DFT results

We ran rev-vdW-DF2 on Ir(111) with adsorbed PH and found that its minimum bond length from adsorbed-species phosphorus to surface iridium is 2.26 angstrom and its adsorbate P–H bond length is 1.43 angstrom.